First-principles data

- SiPN3 (P21): DFT-r2SCAN formation energy -0.81 eV per atom
- Mg6Ag3Cd (No. 11), (113)-oriented surface: DFT-r2SCAN surface energy 0.80 J/m²
- olivine-type Mg2GeS4, V_S⁰ center: DFT-r2SCAN change of the net moment by a vacancy 0.00 μB
- Ti2TaMo2 (I4/mmm), (001) surface: DFT-r2SCAN work function 3.29 eV
- PbCu2HgTeS3 (No. 8): DFT-r2SCAN formation energy -0.24 eV per atom
- BaGaAlS4 (Fddd): r²SCAN+rVV10 formation energy -1.57 eV per atom
- TaGa3 (No. 139), (112)-oriented surface: RPBE adsorption energy of whole H2O in RPBE -0.37 eV
- Hf6ON2 (No. 162), (21-31)-oriented surface: r²SCAN+rVV10 surface energy 2.30 J/m²
- TiNi7 (No. 187): DFT-r2SCAN shear modulus 72 GPa, Young's modulus 193 GPa
- Ga4SnSb2Te (No. 121): a search for surface states (r²SCAN) (remark: may differ on a face or cut of like energy; a narrow gap among heavy atoms, without spin-orbit coupling) calculated reach of empty surface states into the gap 0.00 eV, calculated reach of filled surface states into the gap 0.00 eV, calculated part of the gap that surface states fill 0.00 eV
- baddeleyite-type niobium oxynitride: DFT-r2SCAN electron mass in the lightest direction 1.07 mₑ, electron mass in the heaviest direction 1.67 mₑ, electrons' distance to the next band at their edge 0.56 eV, electrons' least distance to the next band, among the states near their edge 0.32 eV, distance from the electrons' edge to the other spin's 0.00 eV, hole mass in the lightest direction 0.86 mₑ
- ZrSe2S (No. 11), (001)-oriented surface: the study of adsorption in HSE06+D4 (starting from r²SCAN+rVV10's structures) adsorption energy of H by HSE06+D4 0.75 eV
- magnesium oxide (No. 225), Tl_Mg center: r²SCAN, against HSE06's band edges defect's donor level, below the conduction-band bottom 2.23 eV, defect's acceptor level, above the valence-band top 4.62 eV, defect's deepest level, from the nearer band edge 2.23 eV
- TaSe (No. 166): r²SCAN+rVV10 elongation of the equilibrium shape 1, flatness of the equilibrium shape 4.13, share of the equilibrium shape on its main form of face 69 %, mean surface energy of the equilibrium shape 0.43 J/m², formation energy of a 5 nm particle -0.587 eV per atom, sphericity of the equilibrium shape 0.67
- Ti2Co3Sn2 (R3m): DFT-r2SCAN volume 15.2 Å³ per atom
- dysprosium oxysulfide (No. 164): DFT-HSE06 (remark: 4f levels left out) calculated band gap 4.09 eV
- Cu2SnSeS2 (No. 36): r²SCAN+rVV10 formation energy -0.39 eV per atom
- ScHfRu2 (No. 225), (110)-oriented surface: the study of adsorption in HSE06+D4 (starting from r²SCAN's structures) adsorption energy of H by HSE06+D4 -1.36 eV
- Ta5Rh (No. 12), (001)-oriented surface: DFT-r2SCAN adsorption energy of whole H2O in r2SCAN -1.03 eV
- A15 V3Sb (Pm-3n), (211) surface: DFT-r2SCAN work function 4.04 eV
- BaDyCuTe3 (Cmcm): DFT-HSE06 (remark: 4f levels left out) calculated band gap 1.11 eV
- BaTiN2 (P4/nmm): the study of doping limits (r²SCAN, against HSE06's band edges) p-type doping limit above the valence-band top 0.40 eV, n-type doping limit below the conduction-band bottom -1.03 eV
- AgCuZnSnTe4 (No. 82): DFT-HSE06 calculated band gap 0.43 eV
- HfTe (No. 187): DFT-r2SCAN bulk modulus 108 GPa